Formula & Symmetry & System & Method & Remark & Result \\
\hline
monoclinic HfO2 & P21/c & Lu on Hf's site next to Zr on Hf's site, charge +1, spin 1, about C1 symmetry, nucleus: O with 2 Hf at 2.12 to 2.13 Å, 1 Zr at 2.17 Å and 1 O at 2.34 Å, 5.04 Å from the atom with the most spin & r2SCAN on HSE06 geometries & - & ¹⁷O nuclear quadrupole coupling e²Qq/h -6.66 MHz; Voronoi spin population of the atom 0.413 electrons \\
monoclinic ZrO2 & P21/c & N on O's site next to Nb on Zr's site, charge -1, spin 1/2, on the O site with 4 Zr at a mean 2.21 Å, about C1 symmetry, nucleus: O with 2 Zr at 2.03 to 2.07 Å and 1 Nb at 2.12 Å, 2.12 Å from the atom with the most spin & r2SCAN on HSE06 geometries & - & ¹⁷O nuclear quadrupole coupling e²Qq/h 0.93 MHz; Voronoi spin population of the atom 0.019 electrons \\
hexagonal La2O3 & P-3m1 & Zr on La's site next to interstitial H, charge +1, spin 1/2, about C1 symmetry, nucleus: O with 1 H at 1.02 Å and 5 La at 2.47 to 2.94 Å, 1.02 Å from the atom with the most spin & r2SCAN on HSE06 geometries & this charge is never the stable one & ¹⁷O nuclear quadrupole coupling e²Qq/h -6.14 MHz; Voronoi spin population of the atom 0.103 electrons \\
α-Al₂O₃ & R3̄c & pair made of substitutional calcium on the aluminum site and substitutional germanium on the aluminum site, charge +1, spin 1/2, about C1 symmetry, nucleus: O with 3 Al at 1.86 to 1.94 Å, 1 O at 2.12 Å and 1 Ca at 2.14 Å, 2.12 Å from the atom with the most spin & r2SCAN on HSE06 geometries & - & ¹⁷O nuclear quadrupole coupling e²Qq/h -5.90 MHz; Voronoi spin population of the atom 0.406 electrons \\
ordered Hf₀.₅Zr₀.₅O₂ & Pc & pair made of substitutional aluminum on the zirconium site and substitutional carbon on the oxygen site, polar orthorhombic phase, Hf and Zr in alternate (001) planes, charge 0, spin 1/2, on the O site with 1 Hf and 2 Zr at a mean 2.11 Å, about C1 symmetry, nucleus: O with 2 Hf at 2.03 to 2.14 Å and 1 Zr at 2.09 Å, 2.73 Å from the atom with the most spin & r2SCAN on HSE06 geometries & - & ¹⁷O nuclear quadrupole coupling e²Qq/h 1.30 MHz; Voronoi spin population of the atom 0.029 electrons \\
ZrSiO4 & I41/amd & F on O's site next to a vacancy of O, charge 0, spin 1/2, about Cs symmetry, nucleus: O with 1 Si at 1.63 Å and 2 Zr at 2.14 to 2.26 Å, 3.05 Å from the atom with the most spin, mean of 2 alike & r2SCAN on HSE06 geometries & this charge is never the stable one; the sign means little, as η is near 1 & ¹⁷O nuclear quadrupole coupling e²Qq/h -2.61 MHz \\
wurtzite ZnO & - & pair made of substitutional silver on the zinc site and substitutional tin on the zinc site, charge +2, spin 1/2, about C1 symmetry, nucleus: O with 3 Zn at 1.95 to 2.00 Å and 1 Ag at 2.03 Å, 2.03 Å from the atom with the most spin & r2SCAN on HSE06 geometries & - & ¹⁷O nuclear quadrupole coupling e²Qq/h -2.76 MHz; Voronoi spin population of the atom 0.172 electrons \\
rock-salt MgO & - & pair made of substitutional boron on the magnesium site and an oxygen vacancy, charge 0, spin 1/2, about Cs symmetry, nucleus: O with 6 Mg at 2.05 to 2.12 Å, 4.18 Å from the atom with the most spin, mean of 2 alike & r2SCAN on HSE06 geometries & - & ¹⁷O nuclear quadrupole coupling e²Qq/h -0.15 MHz; Voronoi spin population of the atom 0.018 electrons \\
α-quartz SiO2 & P3221 & Tc on Si's site, charge -1, spin 2, about C2 symmetry, nucleus: O with 2 Si at 1.60 to 1.61 Å, 3.98 Å from the atom with the most spin, mean of 2 alike & r2SCAN on HSE06 geometries & - & ¹⁷O nuclear quadrupole coupling e²Qq/h -5.05 MHz; Voronoi spin population of the atom 0.003 electrons \\
hafnon (HfSiO₄) & - & pair made of a silicon-on-hafnium antisite and substitutional titanium on the hafnium site, charge +1, spin 1/2, about C1 symmetry, nucleus: O with 1 Si at 1.64 Å and 2 Hf at 2.14 to 2.24 Å, 2.54 Å from the atom with the most spin & DD-PBE0 on HSE06 geometries & the sign means little, as η is near 1 & ¹⁷O nuclear quadrupole coupling e²Qq/h -2.25 MHz \\
Si2N2O & Cmc21 & Al on Si's site next to O on N's site, charge -1, spin 1/2, about C1 symmetry, nucleus: O with 2 Si at 1.62 to 1.63 Å, 3.54 Å from the atom with the most spin & r2SCAN on HSE06 geometries & this charge is never the stable one & ¹⁷O nuclear quadrupole coupling e²Qq/h -5.21 MHz; Voronoi spin population of the atom 0.037 electrons \\
β-Ga₂O₃ & C2/m & pair made of substitutional lithium on the gallium site and substitutional titanium on the gallium site, charge +2, spin 3/2, on the Ga site with 4 O at a mean 1.84 Å and the Ga site with 6 O at a mean 2.00 Å, about Cs symmetry, nucleus: O with 1 Li at 1.93 Å and 2 Ga at 2.03 Å, with the most spin & r2SCAN on HSE06 geometries & the ground state is unsure & ¹⁷O nuclear quadrupole coupling e²Qq/h -13.9 MHz; Voronoi spin population of the atom 0.886 electrons \\